Calculated properties

YPtZn (Pnma), (011) surface; r²SCAN; adsorption energy of whole CH4 in r2SCAN -0.22 eV
Ta3In (Pm-3n), (110) surface; r²SCAN (remark: on (110), next to Ta); energy of H2O's fragments side by side in r2SCAN -2.91 eV
δ′-NbN (P63/mmc); r²SCAN; density 8.33 g/cm³; energy above competing phases 27 meV/atom; cohesive energy 6.91 eV/atom; states at Fermi level 0.17 per eV per atom; vs measured: NbN (NaCl type, Fm-3m): cohesive energy = 7.49 eV per atom; NbN (fcc, Fm-3m): density = 8.4 g/cm³ (298 K)
monoclinic N6 Sc5 Ta1 (C2/m), Fe$_\text{i}$ center; r²SCAN (remark: with the framework broken); binding energy of one added Fe atom -6.87 eV
tetragonal Hg3 Mg1 S4 (I$\bar{4}$2m), neutral V$_\text{S}$ center, S-rich; r2SCAN+rVV10; formation energy 1.82 eV
cubic hafnium dodecaboride (Fm$\bar{3}$m); r2SCAN+rVV10; density 5.12 g/cm³; energy above competing phases 52 meV/atom; cohesive energy 6.53 eV/atom; states at Fermi level 0.09 per eV per atom
triclinic Ge8 S48 Si15 Zr1 (P1); r2SCANh; volume 23.1 Å³ per atom
cubic O6 Sc3 V1 (Ia$\bar{3}$); HSE; calculated band gap 3.17 eV
orthorhombic Pb1 Rh1 Sr1 (Pnma), (210) slab; r²SCAN; work function 3.26 eV
orthorhombic Ge4 Ni1 Y2 (Amm2), no spin; r²SCAN; density 6.49 g/cm³; cohesive energy 4.78 eV/atom; states at Fermi level 0.317 per eV per atom
tetragonal Au4 Li1 Pd4 (I4/mmm); r²SCAN; magnetic moment 0.00 μB per atom
Hf2Nb2Rh (I4/mmm), dilute Si solute; r²SCAN; heat of solution of Si -1.01 eV; heat of solution of Si at saturation 1.36 eV; change of volume by one atom of Si 1.7 Å³
Co19Si8B4 (C2), (111) surface; the study of adsorption in BEEF-vdW (on RPBE's structures); spread of the adsorption energy of O over BEEF-vdW's ensemble 0.16 eV
monoclinic In1 Sb1 Se1 (P2$_{1}$/m); r2SCAN+rVV10; magnetic moment 0.00 μB per atom
Ba3Se2O9 (P63/mmc); r²SCAN; magnetic moment 0.00 μB per atom
Cs2ZrAs2O8 (Pnma); r²SCAN; density 3.79 g/cm³; energy above competing phases 92 meV/atom; cohesive energy 4.83 eV/atom
tetragonal Ge1 Te1 Zr1 (P4/nmm); LDA; shear modulus 67 GPa; Young's modulus 165 GPa
triclinic Ba1 Bi1 La1 O6 Sr1 (P$\bar{1}$); r²SCAN; calculated band gap 2.59 eV
stannite-type copper zinc tin selenide; GGA-PBEsol; mean surface energy of the equilibrium shape 0.433 J/m²; share of the equilibrium shape on its main form of face 27 %; flatness of the equilibrium shape 1.26; elongation of the equilibrium shape 1; sphericity of the equilibrium shape 0.95; formation energy of a 5 nm particle -0.282 eV per atom
monoclinic N3 Nb1 Sr2 (C2/c); r²SCAN; formation energy -1.30 eV per atom
perovskite sodium metaantimonate (Pnma), (001) slab; r²SCAN; surface energy 1.39 J/m²
TiTa4W3 (Pmmm), (112) surface; GGA-PBEsol; work function 4.80 eV
monoclinic O2 Pb1 Sr1 (P2$_{1}$/m); r2SCAN+rVV10; density 7.05 g/cm³; energy above competing phases 28 meV/atom; cohesive energy 4.82 eV/atom
hcp hafnium metal, (0001) slab; r²SCAN; adsorption energy of whole H2O in r2SCAN -0.77 eV
monoclinic Cd1 Cu2 Se1 Sn1 Te3 (Cm), neutral V$_\text{Se}$ center, Se-rich; r2SCAN+rVV10; formation energy 2.12 eV
Nb5Al2C3 (R-3m); r²SCAN; bulk modulus 201 GPa
rhombohedral Co8 Mn1 Y3 (R$\bar{3}$m); r²SCAN; formation energy -0.10 eV per atom
V6FeNi (Pm-3), (100) surface; r²SCAN; surface energy 2.98 J/m²
TiTaSi (Fmmm); r²SCAN; volume 15.7 Å³ per atom
monoclinic Bi2 Se6 Te1 (C2/m); r2SCAN+D4; bulk modulus 35 GPa
orthorhombic Cu4 La3 Sn4 (Immm), (011) slab; r²SCAN; work function 3.61 eV
rhombohedral Pt1 Rh1 (R$\bar{3}$m); r²SCAN; shear modulus 111 GPa; Young's modulus 295 GPa